First-principles data

Y2CaCSb (P4/mmm) by r2SCAN -> Ca 3d projected DOS at the Fermi level (states/eV per Ca atom) 0.28, Y 4d projected DOS at the Fermi level (states/eV per Y atom) 0.69, C 2p projected DOS at the Fermi level (states/eV per C atom) 0.083, Sb 5s projected DOS at the Fermi level (states/eV per Sb atom) 0.014, Sb 5p projected DOS at the Fermi level (states/eV per Sb atom) 0.056
Rh5LaSb2 (Immm) by r2SCAN -> La 5d projected DOS at the Fermi level (states/eV per La atom) 0.49, La 4f projected DOS at the Fermi level (states/eV per La atom) 0.074, Rh 4d projected DOS at the Fermi level (states/eV per Rh atom) 0.72, Sb 5s projected DOS at the Fermi level (states/eV per Sb atom) 0.053, Sb 5p projected DOS at the Fermi level (states/eV per Sb atom) 0.27
Al2Pt6B (Fm-3m) by r2SCAN -> Pt 5d projected DOS at the Fermi level (states/eV per Pt atom) 0.44, Al 3p projected DOS at the Fermi level (states/eV per Al atom) 0.40, B 2p projected DOS at the Fermi level (states/eV per B atom) 0.21
Pr4LiGe4 (Pnma) by r2SCAN -> Pr 5d projected DOS at the Fermi level (states/eV per Pr atom) 0.74, Ge 4s projected DOS at the Fermi level (states/eV per Ge atom) 0.006, Ge 4p projected DOS at the Fermi level (states/eV per Ge atom) 0.14
FeGe3 (P-1) by r2SCAN -> Fe 3d projected DOS at the Fermi level (states/eV per Fe atom) 0.50, Ge 4s projected DOS at the Fermi level (states/eV per Ge atom) 0.029, Ge 4p projected DOS at the Fermi level (states/eV per Ge atom) 0.12
Y8Rh3Pt2 (Cmmm) by r2SCAN -> Y 4d projected DOS at the Fermi level (states/eV per Y atom) 0.93, Rh 4d projected DOS at the Fermi level (states/eV per Rh atom) 0.27, Pt 5d projected DOS at the Fermi level (states/eV per Pt atom) 0.065
YbPo (Fm-3m) by r2SCAN+rVV10 -> Yb 5d projected DOS at the Fermi level (states/eV per Yb atom) 0.030, Yb 4f projected DOS at the Fermi level (states/eV per Yb atom) 0.51, Po 6p projected DOS at the Fermi level (states/eV per Po atom) 0.019
AuCa2Sb (P4/mmm) by r2SCAN+rVV10 -> Ca 3d projected DOS at the Fermi level (states/eV per Ca atom) 0.18, Au 5d projected DOS at the Fermi level (states/eV per Au atom) 0.018, Sb 5s projected DOS at the Fermi level (states/eV per Sb atom) 0.013, Sb 5p projected DOS at the Fermi level (states/eV per Sb atom) 0.37
Fe3HfSi2 (C2/m) by r2SCAN -> Hf 5d projected DOS at the Fermi level (states/eV per Hf atom) 0.41, Fe 3d projected DOS at the Fermi level (states/eV per Fe atom) 0.46, Si 3p projected DOS at the Fermi level (states/eV per Si atom) 0.15
GaMn12Y2Ge11 (P6mm) by r2SCAN -> Y 4d projected DOS at the Fermi level (states/eV per Y atom) 0.28, Mn 3d projected DOS at the Fermi level (states/eV per Mn atom) 0.50, Ga 4s projected DOS at the Fermi level (states/eV per Ga atom) 0.027, Ga 4p projected DOS at the Fermi level (states/eV per Ga atom) 0.24, Ge 4s projected DOS at the Fermi level (states/eV per Ge atom) 0.009, Ge 4p projected DOS at the Fermi level (states/eV per Ge atom) 0.12
ScMn2Ba3O9 (P-3m1) by r2SCAN+U -> Ba 5d projected DOS at the Fermi level (states/eV per Ba atom) 0.032, Mn 3d projected DOS at the Fermi level (states/eV per Mn atom) 0.010, Sc 3d projected DOS at the Fermi level (states/eV per Sc atom) 0.007, O 2p projected DOS at the Fermi level (states/eV per O atom) 0.48
palladium(III) oxide (C2/m) by r2SCAN -> Pd 4d projected DOS at the Fermi level (states/eV per Pd atom) 0.22, O 2p projected DOS at the Fermi level (states/eV per O atom) 0.075
VWMo (Amm2) by r2SCAN -> V 3d projected DOS at the Fermi level (states/eV per V atom) 0.46, W 5d projected DOS at the Fermi level (states/eV per W atom) 0.24, Mo 4d projected DOS at the Fermi level (states/eV per Mo atom) 0.25
ordered Ni5Ga1.5Al1.5 (Pm) by r2SCAN -> Ni 3d projected DOS at the Fermi level (states/eV per Ni atom) 0.55, Ga 4s projected DOS at the Fermi level (states/eV per Ga atom) 0.035, Ga 4p projected DOS at the Fermi level (states/eV per Ga atom) 0.21, Al 3p projected DOS at the Fermi level (states/eV per Al atom) 0.28
Zr3C (Immm) by r2SCAN -> Zr 4d projected DOS at the Fermi level (states/eV per Zr atom) 0.88, C 2p projected DOS at the Fermi level (states/eV per C atom) 0.15
BiMg2IrO8 (Cmmm) by r2SCAN -> Bi 6s projected DOS at the Fermi level (states/eV per Bi atom) 0.003, Bi 6p projected DOS at the Fermi level (states/eV per Bi atom) 0.008, Ir 5d projected DOS at the Fermi level (states/eV per Ir atom) 0.56, O 2p projected DOS at the Fermi level (states/eV per O atom) 0.14